DFT results

Calculations on Li5Cl4Br (I4/mmm, #139) (under 16 GPa pressure) with DFT-PBEsol yield a CBM effective mass of 0.39 m₀. With PBE+D3(BJ), we obtain for ZrTiCl8 (P2, #3) (remark: doubtful) a CBM effective mass of 5.61 m₀. Calculations on Ba2ZrTiO6 (Fm-3m, #225) (under uniaxial strain of +1.5% in the [110] direction) with AM05 (remark: doubtful: the result may have an error that comes from the set-up or the analysis) yield a CBM effective mass of 0.58 m₀. Experiment gives unstrained TiO2 (anatase, I41/amd) an electron mass of 1 m_e (smallest effective mass, slightly oxygen-deficient). With DFT-PBE, we obtain for TiO2 (Pnma, #62) (+0.75% [100]/[010] shear strain) a CBM effective mass of 2.03 m₀. With DFT (LDA), we obtain for Zn3SeTe2 (I-4m2, #119) a CBM effective mass of 0.09 m₀. With DFT-PBEsol, we obtain for PbGeSi2O8 (C2) a CBM effective mass of 0.80 m₀. In experiments on BaTiO3 (phase not stated), the electron mass is 10 m_e (smallest effective mass, slightly oxygen-deficient). Calculations on cubic BaTiO3 (Pm-3m, #221) with DFT-PBE yield a CBM effective mass of 0.60 m₀. With GFN1-xTB (tight binding), we obtain for GeSi5N8 (I-4) a CBM effective mass of 0.93 m₀. Calculations on MgZrTiO5 (Amm2, #38) (+4.5% [100]/[010] shear strain) with DFT (r2SCAN) (remark: doubtful) yield a CBM effective mass of 2.98 m₀. With DFT (LDA), we obtain for Ga5PAs4 (R3m, #160) ((0001) in-plane biaxial strain of +1.5%) (remark: doubtful: the gap is so narrow that the bands may be inverted) a CBM effective mass of 0.02 m₀. With DFT-PBEsol, we obtain for beta-LaSc3B4O12 (R32) (-2% uniaxial strain along [1-100]) a CBM effective mass of 6.07 m₀. Calculations on SnSi3O8 (Fmm2, #42) (under 3 GPa pressure) with DFT (LDA) yield a CBM effective mass of 0.92 m₀. With DFT-PBE, we obtain for SnHfO2S (P4/mmm, #123) a CBM effective mass of 0.13 m₀. With AM05, we obtain for In3Al2As5 (I-4m2, #119) (in the In3Al2P5 lattice) a CBM effective mass of 0.09 m₀. Calculations on Mo2SSe3 (P3m1, #156) ((0001) in-plane biaxial strain of -1%) with GFN1-xTB (tight binding) (remark: doubtful: it relaxed to a cell whose proportions differ from the given one's by over 8%) yield a CBM effective mass of 0.94 m₀. Calculations on Ge5Si (Imm2) (-0.75% biaxial strain in the (001) plane) with mBJ (remark: doubtful) yield a CBM effective mass of 0.15 m₀. Calculations on a sheet of Sn6MgZnO8 (+1% biaxial strain in its plane) with DFT-PBEsol yield a CBM effective mass of 0.51 m₀. Calculations on Ca2BiNbO6 (Amm2, #38) with r2SCAN+rVV10 yield a CBM effective mass of 0.79 m₀. With PW91, we obtain for TaNbV2O10 (Amm2, #38) ((001) in-plane biaxial strain of +2%) (remark: doubtful) a CBM effective mass of 1.15 m₀. Calculations on SnPN3 (Amm2, #38) with DFT (r2SCAN) yield a CBM effective mass of 0.51 m₀. Calculations on In2AlGaO6 (Cm, #8) (+1.5% biaxial (001) strain at constant perpendicular cell length) with DFT-PBE yield a CBM effective mass of 0.24 m₀. With rSCAN, we obtain for TiSiO4 (P21, #4) (remark: doubtful) a CBM effective mass of 2.98 m₀. With DFT-PBE, we obtain for InCu7O4 (C2/m) (+3.6% biaxial strain in the (001) plane) (remark: doubtful) a CBM effective mass of 0.23 m₀. Calculations on SnGe2SiO8 (Imm2, #44) (under 4 GPa pressure) with DFT (LDA) yield a CBM effective mass of 0.29 m₀.